Calculated properties

We ran rev-vdW-DF2 on C7Ge2Si3 (Amm2) and found that its energy of formation is 0.95 eV/atom.
We ran PBEsol on F10In2SnZr (C2/m) and found that its volume is 20.5 Å³/atom.